Calculated properties

zinc-blende GaP [F-43m], Pt on Ga's site, charge +1, spin 1, about Cs symmetry, nucleus: P with 1 Pt at 2.32 Å and 3 Ga at 2.37 to 2.41 Å, 2.32 Å from the atom with the most spin, mean of 2 alike; DD-PBE0 on HSE06 geometries (remark: the ground state is unsure; the isotropic part lacks core polarization); isotropic ³¹P hyperfine coupling a: 51.5 MHz; axial ³¹P hyperfine coupling b (A∥ = a + 2b): 28.5 MHz
zinc-blende InP [F-43m, #216], Ge dopant on a P site (Ge_P), charge 0, spin 1/2, about C1 symmetry, nucleus: P with 4 In at 2.55 to 2.57 Å, 4.25 Å from the atom with the most spin; PBEsol on HSE06 geometries (remark: sensitive to the k-mesh; the isotropic part lacks core polarization; in a test radical the isotropic part was over 25% off the all-electron value); isotropic ³¹P hyperfine coupling a: 14.1 MHz; axial ³¹P hyperfine coupling b (A∥ = a + 2b): 14.7 MHz